When SnMn₆CrN₂ (P4/mmm, #123) is calculated with r2SCAN meta-GGA, the net spin moment is 0.46 μB per atom. When IrSc₆O₁₂ (R-3, #148) is calculated with r2SCAN meta-GGA (remark: the magnetic order is undecided), the net spin moment is 0.16 μB per atom. When In₄NiLi (I4/mcm, #140) is calculated with r2SCAN+rVV10, the net spin moment is 0.00 μB per atom. We ran r2SCAN+rVV10 on BeLiN (P2₁/c, #14) and found that its net spin moment is 0.00 μB per atom. We ran r2SCAN+U+rVV10 on MoGaO₄ (I4₁md, #109) and found that its net spin moment is 0.00 μB per atom. When Nb₂SrK₂O₇ (I4/mmm, #139) is calculated with r2SCAN+rVV10, the net spin moment is 0.00 μB per atom. We ran r2SCAN meta-GGA on Zn₇Ni₅Ho (Imm2, #44) (remark: 4f moments left out) and found that its net spin moment is 0.00 μB per atom. When WTe7S8O32 (P1) is calculated with r2SCAN meta-GGA, the net spin moment is 0.00 μB per atom. We ran r2SCAN meta-GGA on Ga₁₀Ge₂O₁₉ (Cmc2₁, #36) and found that its net spin moment is 0.00 μB per atom. When PbZnSbAs (Cc, #9) is calculated with r2SCAN+rVV10, the net spin moment is 0.00 μB per atom. We ran DFT (PBEsol) on Ag₂Lu (I4/mmm, #139) and found that its net spin moment is 0.00 μB per atom. We ran r2SCAN meta-GGA on W (Im-3m) and found that its net spin moment is 0.00 μB per atom. When Mg4TeSe3 (Pmn21) is calculated with r2SCAN+rVV10, the net spin moment is 0.00 μB per atom. When SnZnSbP (Cc, #9) is calculated with r2SCAN+rVV10, the net spin moment is 0.00 μB per atom. When LaBi (lanthanum bismuthide) (Fm-3m, #225) is calculated with r2SCAN meta-GGA, the net spin moment is 0.00 μB per atom. We ran r2SCAN meta-GGA on Re₂Y₅O₁₂ (C2/m, #12) (remark: the magnetic order is undecided) and found that its net spin moment is 0.05 μB per atom. When scheelite-type samarium vanadate is calculated with r2SCAN meta-GGA (remark: 4f moments left out), the net spin moment is 0.00 μB per atom. We ran r2SCAN+rVV10 on ZrGe₁₆Si₁₅S₄₈ (P1, #1) and found that its net spin moment is 0.00 μB per atom. We ran r2SCAN+rVV10 on CdCa₂P₂ (Cmc2₁, #36) and found that its net spin moment is 0.00 μB per atom. We ran vdW-DF3-opt2 on LuS₂H (Cmc2₁, #36) and found that its net spin moment is 0.00 μB per atom. We ran r2SCAN meta-GGA on Ga₂Mg₃Ba (C2/m, #12) and found that its net spin moment is 0.00 μB per atom. We ran r2SCAN meta-GGA on Sn₂Nb₃Ti₃ (R32, #155) and found that its net spin moment is 0.21 μB per atom. When Sc16Ge15SiO56 (R-3m) is calculated with r2SCAN meta-GGA, the net spin moment is 0.00 μB per atom. When Sc₂Ge₃ (Immm, #71) is calculated with r2SCAN meta-GGA, the net spin moment is 0.00 μB per atom.